MoSr3O6 [No. 148]
functional: DFT (r2SCAN)
rms vibrational amplitude of strontium along a single axis at T = 298 K: 0.085 angstrom
rms vibrational amplitude of molybdenum along a single axis at T = 298 K: 0.071 angstrom
rms vibrational amplitude of oxygen along a single axis at T = 298 K: 0.092 angstrom

SrFe4Sb12 [Im-3]
functional: DFT (r2SCAN)
rms vibrational amplitude of strontium along a single axis at T = 298 K: 0.111 angstrom
rms vibrational amplitude of iron along a single axis at T = 298 K: 0.068 angstrom
rms vibrational amplitude of antimony along a single axis at T = 298 K: 0.078 angstrom

SnEu [No. 63]
functional: DFT (r2SCAN)
rms vibrational amplitude of europium along a single axis at T = 298 K: 0.108 angstrom
rms vibrational amplitude of tin along a single axis at T = 298 K: 0.105 angstrom

GaAuSe2 [No. 84]
functional: r2SCAN+rVV10
rms vibrational amplitude of gold along a single axis at T = 298 K: 0.161 angstrom
rms vibrational amplitude of gallium along a single axis at T = 298 K: 0.153 angstrom
rms vibrational amplitude of selenium along a single axis at T = 298 K: 0.154 angstrom

Mn3Co4Ga [I4/mmm]
functional: DFT (r2SCAN)
rms vibrational amplitude of manganese along a single axis at T = 298 K: 0.059 angstrom
rms vibrational amplitude of cobalt along a single axis at T = 298 K: 0.061 angstrom
rms vibrational amplitude of gallium along a single axis at T = 298 K: 0.064 angstrom

ScFe2Si2 [Pbcm]
functional: DFT (r2SCAN)
rms vibrational amplitude of scandium along a single axis at T = 298 K: 0.065 angstrom
rms vibrational amplitude of iron along a single axis at T = 298 K: 0.060 angstrom
rms vibrational amplitude of silicon along a single axis at T = 298 K: 0.065 angstrom

ZrP2S7 [No. 70]
functional: r2SCAN+rVV10
rms vibrational amplitude of zirconium along a single axis at T = 298 K: 0.098 angstrom
rms vibrational amplitude of phosphorus along a single axis at T = 298 K: 0.105 angstrom
rms vibrational amplitude of sulfur along a single axis at T = 298 K: 0.119 angstrom

RhZnAgF6 [No. 163]
functional: DFT (r2SCAN)
rms vibrational amplitude of silver along a single axis at T = 298 K: 0.124 angstrom
rms vibrational amplitude of zinc along a single axis at T = 298 K: 0.119 angstrom
rms vibrational amplitude of rhodium along a single axis at T = 298 K: 0.105 angstrom
rms vibrational amplitude of fluorine along a single axis at T = 298 K: 0.140 angstrom

CaY2O4 [Fd-3m]
functional: DFT (r2SCAN)
rms vibrational amplitude of calcium along a single axis at T = 298 K: 0.079 angstrom
rms vibrational amplitude of yttrium along a single axis at T = 298 K: 0.070 angstrom
rms vibrational amplitude of oxygen along a single axis at T = 298 K: 0.080 angstrom

Na2Mg(SeO4)2·2H2O [No. 2]
functional: DFT (r2SCAN)
rms vibrational amplitude of sodium along a single axis at T = 298 K: 0.149 angstrom
rms vibrational amplitude of magnesium along a single axis at T = 298 K: 0.097 angstrom
rms vibrational amplitude of hydrogen along a single axis at T = 298 K: 0.164 angstrom
rms vibrational amplitude of selenium along a single axis at T = 298 K: 0.089 angstrom
rms vibrational amplitude of oxygen along a single axis at T = 298 K: 0.117 angstrom

VBa2Se4 [No. 11]
functional: r2SCAN+rVV10
rms vibrational amplitude of barium along a single axis at T = 298 K: 0.123 angstrom
rms vibrational amplitude of vanadium along a single axis at T = 298 K: 0.109 angstrom
rms vibrational amplitude of selenium along a single axis at T = 298 K: 0.126 angstrom

In2Ca3Si3O12 [No. 230]
functional: DFT (r2SCAN)
rms vibrational amplitude of calcium along a single axis at T = 298 K: 0.077 angstrom
rms vibrational amplitude of indium along a single axis at T = 298 K: 0.062 angstrom
rms vibrational amplitude of silicon along a single axis at T = 298 K: 0.059 angstrom
rms vibrational amplitude of oxygen along a single axis at T = 298 K: 0.074 angstrom

Mg3MnO8B2 [No. 12]
functional: r2SCAN+U
rms vibrational amplitude of magnesium along a single axis at T = 298 K: 0.071 angstrom
rms vibrational amplitude of manganese along a single axis at T = 298 K: 0.054 angstrom
rms vibrational amplitude of boron along a single axis at T = 298 K: 0.064 angstrom
rms vibrational amplitude of oxygen along a single axis at T = 298 K: 0.070 angstrom

HoNaS2 [No. 166]
functional: DFT (r2SCAN)
rms vibrational amplitude of sodium along a single axis at T = 298 K: 0.129 angstrom
rms vibrational amplitude of holmium along a single axis at T = 298 K: 0.084 angstrom
rms vibrational amplitude of sulfur along a single axis at T = 298 K: 0.088 angstrom

CuCsO2 [No. 63]
functional: DFT (r2SCAN)
rms vibrational amplitude of cesium along a single axis at T = 298 K: 0.152 angstrom
rms vibrational amplitude of copper along a single axis at T = 298 K: 0.118 angstrom
rms vibrational amplitude of oxygen along a single axis at T = 298 K: 0.146 angstrom

GaNaGe2O6 [No. 15]
functional: DFT (r2SCAN)
rms vibrational amplitude of sodium along a single axis at T = 298 K: 0.114 angstrom
rms vibrational amplitude of gallium along a single axis at T = 298 K: 0.069 angstrom
rms vibrational amplitude of germanium along a single axis at T = 298 K: 0.067 angstrom
rms vibrational amplitude of oxygen along a single axis at T = 298 K: 0.089 angstrom

AlGaCr6 [No. 200]
functional: DFT (r2SCAN)
rms vibrational amplitude of chromium along a single axis at T = 298 K: 0.076 angstrom
rms vibrational amplitude of gallium along a single axis at T = 298 K: 0.075 angstrom
rms vibrational amplitude of aluminum along a single axis at T = 298 K: 0.075 angstrom

AlCr4Se8 [F-43m]
functional: DFT (r2SCAN)
rms vibrational amplitude of aluminum along a single axis at T = 298 K: 0.099 angstrom
rms vibrational amplitude of chromium along a single axis at T = 298 K: 0.109 angstrom
rms vibrational amplitude of selenium along a single axis at T = 298 K: 0.105 angstrom

Nb3YS6 [No. 193]
functional: DFT (r2SCAN)
rms vibrational amplitude of yttrium along a single axis at T = 298 K: 0.080 angstrom
rms vibrational amplitude of niobium along a single axis at T = 298 K: 0.060 angstrom
rms vibrational amplitude of sulfur along a single axis at T = 298 K: 0.073 angstrom

NbCa2N3 [No. 36]
functional: DFT (r2SCAN)
rms vibrational amplitude of calcium along a single axis at T = 298 K: 0.083 angstrom
rms vibrational amplitude of niobium along a single axis at T = 298 K: 0.069 angstrom
rms vibrational amplitude of nitrogen along a single axis at T = 298 K: 0.086 angstrom

Ag3SeO4F [No. 215]
functional: DFT (r2SCAN)
rms vibrational amplitude of silver along a single axis at T = 298 K: 0.224 angstrom
rms vibrational amplitude of selenium along a single axis at T = 298 K: 0.173 angstrom
rms vibrational amplitude of oxygen along a single axis at T = 298 K: 0.219 angstrom
rms vibrational amplitude of fluorine along a single axis at T = 298 K: 0.210 angstrom

PrPS4 [No. 142]
functional: DFT (r2SCAN)
rms vibrational amplitude of praseodymium along a single axis at T = 298 K: 0.101 angstrom
rms vibrational amplitude of phosphorus along a single axis at T = 298 K: 0.098 angstrom
rms vibrational amplitude of sulfur along a single axis at T = 298 K: 0.115 angstrom

PtSr2H6 [No. 64]
functional: DFT (r2SCAN)
rms vibrational amplitude of strontium along a single axis at T = 298 K: 0.096 angstrom
rms vibrational amplitude of platinum along a single axis at T = 298 K: 0.106 angstrom
rms vibrational amplitude of hydrogen along a single axis at T = 298 K: 0.169 angstrom

AgYLa2S5 [No. 36]
functional: DFT (r2SCAN)
rms vibrational amplitude of silver along a single axis at T = 298 K: 0.194 angstrom
rms vibrational amplitude of lanthanum along a single axis at T = 298 K: 0.092 angstrom
rms vibrational amplitude of yttrium along a single axis at T = 298 K: 0.087 angstrom
rms vibrational amplitude of sulfur along a single axis at T = 298 K: 0.099 angstrom

AuIn5Se8 [F-43m]
functional: r2SCAN+rVV10
rms vibrational amplitude of gold along a single axis at T = 298 K: 0.208 angstrom
rms vibrational amplitude of indium along a single axis at T = 298 K: 0.142 angstrom
rms vibrational amplitude of selenium along a single axis at T = 298 K: 0.125 angstrom

PtSrO3 [No. 63]
functional: DFT (r2SCAN)
rms vibrational amplitude of strontium along a single axis at T = 298 K: 0.070 angstrom
rms vibrational amplitude of platinum along a single axis at T = 298 K: 0.051 angstrom
rms vibrational amplitude of oxygen along a single axis at T = 298 K: 0.071 angstrom

CuS2O7 [P-1]
functional: DFT (r2SCAN)
rms vibrational amplitude of copper along a single axis at T = 298 K: 0.111 angstrom
rms vibrational amplitude of sulfur along a single axis at T = 298 K: 0.108 angstrom
rms vibrational amplitude of oxygen along a single axis at T = 298 K: 0.134 angstrom

Ca3GaN3 [P63/m]
functional: DFT (r2SCAN)
rms vibrational amplitude of calcium along a single axis at T = 298 K: 0.079 angstrom
rms vibrational amplitude of gallium along a single axis at T = 298 K: 0.071 angstrom
rms vibrational amplitude of nitrogen along a single axis at T = 298 K: 0.081 angstrom

Sn2CaSrTe4 [No. 10]
functional: r2SCAN+rVV10
rms vibrational amplitude of strontium along a single axis at T = 298 K: 0.109 angstrom
rms vibrational amplitude of calcium along a single axis at T = 298 K: 0.117 angstrom
rms vibrational amplitude of tin along a single axis at T = 298 K: 0.137 angstrom
rms vibrational amplitude of tellurium along a single axis at T = 298 K: 0.108 angstrom

SnMgCa [No. 189]
functional: DFT (r2SCAN)
rms vibrational amplitude of calcium along a single axis at T = 298 K: 0.104 angstrom
rms vibrational amplitude of magnesium along a single axis at T = 298 K: 0.109 angstrom
rms vibrational amplitude of tin along a single axis at T = 298 K: 0.092 angstrom

Fe8MnZn3O16 [No. 115]
functional: r2SCAN+U
rms vibrational amplitude of zinc along a single axis at T = 298 K: 0.073 angstrom
rms vibrational amplitude of manganese along a single axis at T = 298 K: 0.072 angstrom
rms vibrational amplitude of iron along a single axis at T = 298 K: 0.068 angstrom
rms vibrational amplitude of oxygen along a single axis at T = 298 K: 0.071 angstrom

Cu8BaP4 [No. 87]
functional: DFT (r2SCAN)
rms vibrational amplitude of barium along a single axis at T = 298 K: 0.110 angstrom
rms vibrational amplitude of copper along a single axis at T = 298 K: 0.108 angstrom
rms vibrational amplitude of phosphorus along a single axis at T = 298 K: 0.083 angstrom